* alpha-P3N5 (C2/c), S substituting for N (SN) (site 3 of 3), 1 in 30: HSE06 calculated widest DOS gap near the Fermi level EF 2.051 eV, calculated energy gap between occupied and unoccupied states 1.328 eV, net spin magnetization integrated over the cell 1 μB, highest spin magnetic moment among all atomic sites 0.141 μB [experimental value: P3N5 (amorphous): optical gap 5.1 eV (film, approximate value)]
* calcite-type AlBO3 (R-3c), Ni substituting for Al, 1 in 8: r2SCAN a 4.482 angstrom, lattice constant c 13.77 angstrom, average bond length at the dopant site (6 nearest neighbors) 1.993 angstrom, atomic volume change ΔΩ/Ω0 1.034 %
* TaWMo2 (Immm), (010) surface plane, 11.2 Å film: LDA electron work function 4.88 eV
* HfPt4S4Se6 (C2/m), neutral S vacancy defect (VS) (next to 2 Hf and 1 Pt), 30-atom cell, from the pure elements: r2SCAN+D3(BJ) ΔEf 2.53 eV
* 4H-Ag (P63/mmc), substitutional Sn atom (SnAg) (site 1 of 2), 1 in 36: LDA (remark: doubtful) density of states within about 0.4 eV of the Fermi energy 0.261 states/eV per atom
* Cs2Al2P2S (C2/m), (010) surface plane, 4.0 Å film: PBEsol calculated bandgap 1.68 eV
* Li2RuSnO6 (Pnn2), (100) surface, 9.8 Å film: optPBE-vdW density of states within about 0.2 eV of the Fermi energy 0.404 states/eV per atom, spin polarization around the Fermi energy 31.85 %, highest spin magnetic moment among all atomic sites 1.759 μB
* ScSi (P21/m): rMS-RPBEl calculated bandgap 0.00 eV [experimental value: ScSi (Cmcm): band gap 0 eV (metallic, no gap)]
* Ni2Al5 (C2/c): LDA density of states within about 0.4 eV of the Fermi energy 0.301 states/eV per atom
* Pd4NiCuSn2 (Pmmm): LDA density of states within about 0.4 eV of the Fermi energy 0.407 states/eV per atom
* Zn2OS (I-42d), (110) surface, 7.0 Å film: r2SCAN surface energy 0.70 J/m^2
* AgSnSb (F-43m), neutral Sb vacancy, 24-atom cell, from the pure elements: r2SCAN ΔEf 0.77 eV
* Ca3TaN3 (Cmcm): PET-MAD-S 1.6 (machine-learned potential) bulk modulus B 83 GPa
* Ti6N (P-31m), C substituting for N (CN), 1 in 4: r2SCAN a 5.122 angstrom, lattice constant c 4.772 angstrom, average bond length at the dopant site (6 nearest neighbors) 2.100 angstrom, atomic volume change ΔΩ/Ω0 0.689 %
* MgAg3Zn3 (P63/m): PBEsol bulk modulus B 96 GPa
* Ta3VFe4P4 (Pm): rSCAN density of states within about 0.4 eV of the Fermi energy 0.462 states/eV per atom
* HfNb2Ge, (001) film, about 8 Å thick (on the ordered crystal's own axes), with Ta for the outermost Nb: r2SCAN density of states within about 0.2 eV of the Fermi energy 0.856 states/eV per atom
* Zn6S5Se (C222): PET-OMAD-S (machine-learned potential) bulk modulus B 73 GPa
* Ca2SnO4 (Pbam), Re substituting for Sn, 1 in 4: HSE06 (remark: doubtful: it includes the strain energy of another functional's geometry) substitution energy E_sub 1.08 eV
* RuCo4Ni (Amm2): HSE06 (remark: doubtful: it includes the strain energy of another functional's geometry) formation energy from the elements 0.09 eV atom⁻¹
* Co3Ni5 (Cmmm), Al substituting for Ni (AlNi) (site 3 of 3), 1 in 20: SOGGA (remark: doubtful: it includes the strain energy of another functional's geometry) substitution energy E_sub -1.04 eV
* LiHfPtAl (F-43m), neutral Pt vacancy defect (VPt), 32-atom cell: evGW0@r2SCAN calculated widest DOS gap near the Fermi level EF 0.958 eV, calculated energy gap between occupied and unoccupied states 0.958 eV
* Ga2Te5 (Cmc21): rev-vdW-DF2 cell volume per atom 32.1 Å³/atom
* Ta4AlGe (I422), (100) surface plane, 12.5 Å film: PBEsol surface energy 2.82 J/m^2
* Ta2Nb2W7Mo (P3m1), neutral W vacancy defect (VW) (next to 4 Ta and 4 W), 36-atom cell, from the pure elements: AM05 (remark: doubtful: it includes the strain energy of another functional's geometry) ΔEf 4.42 eV
* AuSb (Pnma), Bi substituting for Sb (BiSb), 1 in 16: r2SCAN (remark: doubtful: it includes the strain energy of another functional's geometry) substitution energy E_sub 0.05 eV
* CN (Pnnm), Ga substituting for N (GaN), 1 in 24: r2SCAN+rVV10 substitution energy E_sub 6.02 eV
* La3Zn8GaIn3 (P-1), middle pair: HSE06 (remark: doubtful: it includes the strain energy of another functional's geometry) defect–defect interaction energy (negative if attractive) 0.046 eV
* ZrNbB2 (Amm2), neutral Nb-on-Zr antisite, 28-atom cell: PBEsol density of states within about 0.4 eV of the Fermi energy 0.393 states/eV per atom
* ScPtGaAl (Cmc21), Cd substituting for Al (CdAl), 1 in 8: r2SCAN a 4.199 angstrom, lattice constant b 9.757 angstrom, lattice constant c 6.727 angstrom, average bond length at the dopant site (12 nearest neighbors) 2.972 angstrom, atomic volume change ΔΩ/Ω0 1.121 %
* NiSn3 (P63/m), (0001) surface plane, 7.9 Å film: TM electron work function 4.10 eV
* cubic Laves phase TiCo2, Ir substituting for Co (IrCo), 1 in 16: HISS density of states within about 0.4 eV of the Fermi energy 0.796 states/eV per atom